DFT results

We ran rev-vdW-DF2 on a single Ga-for-Ti substitution 3.8 Å under the mixed Si–Ti termination of Ti5Si3(0001) (remark: this method missed its lab check on pure metals; run without spin, though it may be magnetic) and found that its ΔE for host + GaH3(g) → host with Ga in place of one Ti + 3/2 H2(g) + Ti(s) is 0.07 eV.
We ran transition-state theory on RPBE with r2SCAN+rVV10's prefactor on a lone Co adatom on 1.5% biaxially compressed Pt(111) (remark: not checked against measurements; only a scale, as the barrier is under 3 kT) and found that its hop frequency per pathway in the easiest direction at 400 °C is 1.1e+11 s⁻¹.
When an O atom (bonded to 3 Ga; 3.56 Å from the defect) at an O vacancy holding two H (charge +2; as one H on metal and a hydroxyl; the missing O was bonded to 3 Ga; nearest metals Ga at 1.7 Å, Ga at 2.1 Å, Ga at 2.9 Å, Ga at 3.3 Å and Ga at 3.4 Å) in Ga2O3 with an amorphous structure is calculated with r2SCAN meta-GGA (remark: not checked against measurements; a learned potential made the glass; without the cell's charged background, about 0.2 eV higher per unit of positive charge; with the core hole its sign may differ), the O 1s BE shift (initial state only) vs. mean O BE of the defect-free film is -0.47 eV and the initial-state ΔBE(O 1s) vs. the same atom without the defect is 0.26 eV.
We ran HSE06 on r2SCAN geometries on an O atom (bonded to 1 In and 3 Zn; 3.86 Å from the defect) at an O vacancy holding one H (charge -1; as H on metal; the missing O was bonded to 1 In and 3 Zn; nearest metals Zn at 1.3 Å, In at 2.0 Å, Zn at 2.1 Å, Zn at 2.3 Å and Zn at 3.1 Å) in amorphous indium zinc oxide with an atomic In:Zn ratio of 1:3 (remark: such values missed their lab check; a learned potential made the glass; it may ionize in a larger cell; metals trap two of the electrons, and in HSE06 such forms are almost never as stable as charge +1) and found that its ¹⁷O C_Q is 3.15 MHz.
We ran r2SCAN meta-GGA on a Ga atom (bonded to 4 O; 3.89 Å from the defect) at an O vacancy (charge +2; the missing O was bonded to 2 In and 1 Ga; nearest metals Ga at 2.1 Å, In at 2.2 Å, In at 2.3 Å, In at 3.1 Å and Zn at 3.4 Å) in amorphous In-Ga-Zn oxide (In:Ga:Zn = 3:1:1) (remark: such values missed their lab check; a learned potential made the glass) and found that its C_Q (e²qQ/h) of ⁷¹Ga is -16.5 MHz and its quadrupole asymmetry parameter η is 0.35.
We ran HISS on carbon interstitial near the interface of nitrided SiO2 on polar 4H-SiC surfaces (2.2 Å into the amorphous SiO2 from interface 2, the C face, (000-1), of 4H-SiC against nitrided SiO2, bonded to 1 O + 1 Si at charge +2, bonded to 1 O + 2 Si at charge -2) (remark: one site in one model; includes a wider rearrangement of the stack; not converged with the cell's size; the same calculation in HSE06 missed its lab check) and found that its ε(+2/0) − E_VBM, 4H-SiC is 1.25 eV.
We ran PBE0-D3(BJ)/SMD//B3LYP-D4 on the oxidation of the Si–Si bond in the silicon cluster model Si(SiH3)(OH)2-SiH3 by HO2⁻ in aqueous solution (reactants plus 2 explicit H2O, etchant conc. 1 M, multistep oxidative route) (remark: this method missed its lab check; the change with temperature is unreliable) and found that its log10 of the pseudo-first-order Eyring rate constant per bond in s⁻¹ at 80 °C and 1 mol/L etchant is 8.3.
We ran r2SCAN on HSE06 geometries on B on Al's site next to C on N's site in wurtzite AlN (space group P63mc) (charge 0, spin 1/2, about C1 symmetry, nucleus: B with 1 C at 1.65 Å and 3 N at 1.66 to 1.69 Å, part of the defect, 1.65 Å from the atom with the most spin) and found that its CQ(¹¹B) is -1.15 MHz and its spin density integrated over the atom's Voronoi cell is -0.012 electrons.
When subsurface interstitial H under the stepped Ru(10-15) surface (the most weakly bound atom of an adsorbed layer of 9.9 H atoms/nm² (10 per cell), with the others left on the surface, most stable site up to 2.15 Å deep) is calculated with rev-vdW-DF2, the H height above the topmost atoms of the clean surface is -2.66 Å, the distance between H and the closest Ru atom is 1.89 Å, the shortest distance from this hydrogen atom to another hydrogen atom of the layer is 3.36 Å and the Bader charge of the hydrogen atom is -0.16 e.
We ran r2SCAN on r2SCAN+rVV10 geometries on S-site-doped 2H-WS2 (P63/mmc) with an atomic ratio I/(S + I) of 2.08% (7.7×10²⁰ cm⁻³) (periodically doped bulk layered solid, neutral dopants, cell held at the pristine r2SCAN+rVV10 size and shape, no spin-orbit interaction) (remark: not checked against measurements; its carriers are neither clearly free nor bound) and found that its doping-induced shift of the lowest level of the split conduction band edge is -0.252 eV, its spectral weight carried by the lowest level arising from the conduction-band-edge splitting is 30 %, its doping-induced shift of the second-lowest level of the split conduction band edge is -0.052 eV, its spectral weight of the second-lowest level of the split conduction band edge is 36 %, its energy change from undoped to doped crystal for the third-lowest sublevel of the conduction band minimum is 0.007 eV and its spectral weight of the third-lowest split conduction-band-edge level is 25 %.
We ran HSE06 on r2SCAN geometries on an O atom (bonded to 1 In and 2 Ga; 3.94 Å from the defect) at interstitial H (charge +1; as a hydroxyl; nearest metals Ga at 2.5 Å, Ga at 2.5 Å, Ga at 3.3 Å, Zn at 3.4 Å and Ga at 3.5 Å) in amorphous 1:3:2 indium-gallium-zinc oxide (remark: such values missed their lab check; a learned potential made the glass) and found that its ¹⁷O C_Q is 4.59 MHz.
We ran ωB97M-V//ωB97X-D3(BJ) on the gas-phase reaction Rh(hfac)(CO) + H2O → RhH(hfac)(OH)(CO) (hfac: hexafluoroacetylacetonate) (remark: this method missed its lab check on transition metals' reaction enthalpies; a species has a lower, rearranged form) and found that its ΔH of reaction at 298 K is -21.4 kJ/mol, its Gibbs free energy of the products relative to the reactants at 100 °C and 1 bar is 36.0 kJ/mol, its Gibbs free energy of the products relative to the reactants at 200 °C and 1 bar is 51.5 kJ/mol, its Gibbs free energy of the products relative to the reactants at 300 °C and 1 bar is 66.8 kJ/mol and its Gibbs free energy of the products relative to the reactants at 400 °C and 1 bar is 81.9 kJ/mol.
When an F atom (bonded to C; one of 6 alike) of intact adsorbed hexafluoroacetylacetone (enol) on amorphous HfO2 with 6.7 F atoms/nm² (at a coverage of 0.84/nm²) is calculated with PBEsol ΔSCF on r2SCAN+rVV10 geometries (remark: its lab check passed, but had no case like this; one small patch, and a learned potential made the glass; the surface is metastable, as it has a lower form; a bond of the surface opens), the EB(F 1s) (adsorbate-free surface E_vac = 0, calibrated to one experimental line) is 693.53 eV.
We ran r2SCAN meta-GGA on Os on C's site in TaC (space group Fm-3m) (remark: not checked against measurements) and found that its dissolution energy of Os with bulk Os and diamond as reference states is 6.83 eV.
When Fe_i in N5 Ta3 (space group Cmcm) is calculated with r2SCAN with HSE06 band edges (remark: a lower state may be missing; a further charge may be stable), the q_max (stable charge states) is 4 e and the lowest stable charge state q is 0.00 e.
When a Ga atom (bonded to 4 O; 3.24 Å from the defect) at an O vacancy holding one H (charge +1; as H on metal; the missing O was bonded to 1 Ga and 2 Zn; nearest metals Ga at 1.9 Å, Zn at 1.9 Å, Zn at 2.5 Å, Ga at 3.3 Å and Zn at 3.4 Å) in amorphous 1:1:2 indium-gallium-zinc oxide is calculated with r2SCAN meta-GGA (remark: not checked against measurements; a learned potential made the glass; without the cell's charged background, about 0.2 eV higher per unit of positive charge; with the core hole its sign may differ), the Ga 1s BE shift (initial state only) vs. mean Ga BE of the defect-free film is 0.14 eV and the initial-state ΔBE(Ga 1s) vs. the same atom without the defect is 0.14 eV.
We ran PBEsol on HSE06 geometries on C on O's site next to F on O's site in monoclinic ZrO2 (space group P21/c) (charge 0, spin 1/2, on the O site with 4 Zr at a mean 2.21 Å and the O site with 3 Zr at a mean 2.09 Å, about C1 symmetry, nucleus: Zr with 5 O at 2.09 to 2.17 Å, 1 F at 2.22 Å and 1 C at 2.24 Å, 2.24 Å from the atom with the most spin) (remark: this charge is never the stable one) and found that its CQ(⁹¹Zr) is -38.2 MHz and its spin density integrated over the atom's Voronoi cell is 0.053 electrons.
When a Hf_Ge-V_O pair in alpha-quartz GeO2 (space group P3121) (charge +1, spin 1/2, about C1 symmetry, nucleus: O with 2 Ge at 1.74 to 1.75 Å, 3.36 Å from the atom with the most spin) is calculated with r2SCAN on HSE06 geometries (remark: this charge is never the stable one; in a test radical the isotropic part was over 25% off the all-electron value), the ¹⁷O hyperfine coupling (Axx + Ayy + Azz)/3 is -7.83 MHz and the A_dip(¹⁷O) (A∥ = A_iso + 2A_dip) is -0.89 MHz.
We ran HSE06 on r2SCAN geometries on an O atom (bonded to 1 In and 3 Zn; 3.93 Å from the defect) at interstitial H (charge -1; as a hydroxyl; nearest metals Zn at 2.4 Å, Ga at 2.6 Å, Zn at 2.6 Å, Ga at 2.7 Å and Zn at 2.8 Å) in amorphous In-Ga-Zn oxide (In:Ga:Zn = 1:1:4) (remark: such values missed their lab check; a learned potential made the glass; the structure isn't a minimum in HSE06; it may ionize in a larger cell; metals trap two of the electrons, and in HSE06 such forms are almost never as stable as charge +1; includes a lasting rearrangement of the glass) and found that its ¹⁷O C_Q is -2.06 MHz.
When interstitial H near the interface of h-BN on monolayer MoS2 (3.6 Å into the h-BN from interface 2, bonded to 1 N at charge +1, bonded to 2 B at charge -1) is calculated with HSE06+D3(BJ) (remark: one site in one model; a metastable level; includes a wider rearrangement of the stack; not converged with the cell's size; this method missed its lab check; includes rebonding), the 1D configuration coordinate offset ΔQ, charge states 0/-1 is 38.0 amu^½ Å.
When Mo–O bond cleavage in MoO2(OH)-OMoO2OH (a cluster model of MoO3) by NH3 in aqueous solution (extra explicit waters: 3, etchant: 1 M, path: new group binds to the metal first) is calculated with ωB97M-V/C-PCM//B3LYP-D4 (remark: this method missed its lab check; the change with temperature is unreliable; B3LYP-D4 and ωB97M-V disagree, so the saddle may be misplaced; the metal has fewer neighbors than in many solids, so may react far more easily than its film; the metal may hold too few waters; ωB97M-V's barriers on metals are below measured ones; forms with a further bridge, which can be much lower, were left out), the log10 of the pseudo-first-order Eyring rate constant per bond in s⁻¹ at 80 °C and 1 mol/L etchant is 4.6.
We ran r2SCAN+rVV10//rev-vdW-DF2 on the reaction Ni(CH2CHCH2)Cp(g) + 3/2 CH3OH(g) → Ni(s) + 8/3 CH3CHCH2(g) + 3/2 CO(g) (remark: this method missed its lab check, putting depositions too far uphill) and found that its electronic reaction energy ΔEr is 0.23 eV, its reaction free energy ΔG(T = 200 °C, pi = 1 bar for each gas) is -1.34 eV, its reaction free energy ΔG(T = 300 °C, pi = 1 bar for each gas) is -1.64 eV and its reaction free energy ΔG(T = 400 °C, pi = 1 bar for each gas) is -1.93 eV.
We ran HSE06 hybrid DFT on Hf on Si's site near the interface of orthorhombic Hf0.5Zr0.5O2(100) on amorphous SiO2 (2.1 Å into the amorphous SiO2 from interface 2, at a site bonded to 4 O) (remark: one site in one model; includes a wider rearrangement of the stack; involves a charge at which the stack's own anions bond to each other; not converged with the cell's size; its depth differs with its charge; this method missed its lab check) and found that its position of the +4/+2 level above the valence-band top of orthorhombic Hf0.5Zr0.5O2 is 1.47 eV, its (+4/+2) thermodynamic charge transition level referenced to the conduction-band minimum of orthorhombic Hf0.5Zr0.5O2, positive downward is 4.10 eV, its (+4/+2) charge transition level above the VBM of amorphous SiO2 is 1.97 eV, its separation between the amorphous SiO2 conduction-band edge and the +4/+2 trap level, EC − Et is 5.50 eV, its position of the +2/0 level above the valence-band top of orthorhombic Hf0.5Zr0.5O2 is 1.76 eV and its (+2/0) thermodynamic charge transition level referenced to the conduction-band minimum of orthorhombic Hf0.5Zr0.5O2, positive downward is 3.80 eV.
When cubic zinc-blende AlN with 6.25% of the cations substituted by Mg and 2.08% by Mo (cell and ions relaxed to zero stress, single Al44Mg3MoN48 SQS cell) is calculated with HSE06 on r2SCAN+rVV10 geometries (remark: not checked against measurements), the ΔE_VBM with respect to the wurtzite phase (aligned at anion sites) is 0.01 eV and the shift of the conduction band minimum from its wurtzite-phase value, referenced to the anions is 0.26 eV.